Q: What does PBEsol give for DyRuNi (Imma) (biaxial ε<sub>∥</sub> = -3.6%, (100) plane)?
A: The unit-cell parameter a is 5.214 angstrom, the b-axis lattice constant is 4.902 angstrom, the unit cell dimension c is 7.176 angstrom, the mass density is 11.67 g/cm³, the average nearest-neighbor distance ⟨d<sub>NN</sub>⟩ is 2.634 angstrom and the shortest Ni–neighbor distance in the first coordination shell is 2.451 angstrom.